DFT results

1. Ba3 Ca1 Ge4 Zn4 in C2/m, no. 12: r²SCAN mean nearest-neighbour (NN) distance of barium for a coordination number of 12 3.491 Å, mean nearest-neighbour (NN) distance of calcium for a coordination number of 12 3.377 Å